DFT results

According to HSE, SrAg2Al3 (space group P6/mmm) has a volume of 20.4 Å³ per atom.
According to r2SCAN+rVV10, Mg2ZnIn (space group Cmmm) has a mean Fermi velocity of 11.19 10⁵ m/s.
According to GW (G0W0@PBEsol), SnGeCO6 (space group P312) has a calculated band gap of 2.66 eV.
At the HISS level, MgScGa2 (space group P4/mmm) (remark: doubtful) shows a mean Fermi velocity of 10.19 10⁵ m/s.